{"compound": "amorphous SiO2 of ordinary density, built by bond switching", "system": "reaction Si-O + NH3 → Si-NH2 + H-O of one molecule with one Si-O bond, at one 1.61 Å bond picked as typical, with the attacked Si bonded to 4 O, and the leaving O to 2 Si at an angle of 146° to the bond", "method": "r2SCAN+rVV10", "remark": "the glass is a bond-switching model", "zero-point correction to the transition-state energy (relative to the free gas and the empty glass) [eV]": 0.01}
{"compound": "the reaction Al(CH3)3Cl* → Al(CH3)2Cl* + CH3* on Rh(211)", "method": "harmonic transition-state theory on r2SCAN+rVV10//rev-vdW-DF2", "remark": "the same calculation in rev-vdW-DF2 missed its lab check on barriers; the slab's lower magnetic state isn't used", "log10 of the backward rate constant in s⁻¹ (300 °C, per site at unit coverages)": -3.6}
{"compound": "gas-phase formation of Ti(OOH)F3 and HF from TiF4 and H2O2 by protonolysis", "method": "transition-state theory with Eckart tunneling on ωB97M-V//ωB97X-D3(BJ)", "remark": "this method missed its lab check on rates", "log10 of the reaction probability per collision (100 °C, high-pressure limit)": -8.7, "log10 of the reaction probability per collision (200 °C, high-pressure limit)": -7.9, "log10 of the reaction probability per collision (300 °C, high-pressure limit)": -7.4, "log10 of the reaction probability per collision (400 °C, high-pressure limit)": -7.0}
{"compound": "bare ruthenium(0001)", "system": "bis(ethylcyclopentadienyl)ruthenium adsorbed on a full inhibitor layer of ethanol (bound by EtOH → C2H5O* + ½ H2; 5.7 per nm²), at a gas pressure of 10 Pa, in a 1.57 nm² simulation cell", "method": "transition-state theory on rev-vdW-DF2//r2SCAN+rVV10", "remark": "not checked against measurements; with estimated vibrations", "log10 of the equilibrium fractional coverage by the intact molecule, ignoring reactions (250 °C)": -9.9}